Task: estimate the rev-vdW-DF2 result for Si-terminated MnP-type RhSi(011) slab with C in a subsurface interstitial position (axes b < a < c, 1.3 C atoms/nm², most stable site 2.15 to 4.3 Å deep) (remark: a whole plane shifted sideways, so it may depend on the slab's size).
Answer: height of C relative to the top atomic plane of the clean surface -4.29 Å, C–Rh NN distance 1.92 Å, C–Si NN distance 1.94 Å and Bader charge of the carbon atom -1.05 e